{"compound": "HfH(NH2)Cp adsorbed on Hf/N-terminated HfN(100)", "method": "rev-vdW-DF2", "shortest Hf-N distance (adsorbate Hf, surface N) [Å]": 2.19, "nearest-neighbor distance from adsorbate Hf to surface Hf [Å]": 3.14, "shortest H-Hf distance (adsorbate H, surface Hf) [Å]": 2.01, "shortest N-Hf distance (adsorbate N, surface Hf) [Å]": 2.28, "longest intra-adsorbate Hf-C bond length [Å]": 2.53, "r_max(C–C), adsorbate-internal bonds [Å]": 1.44}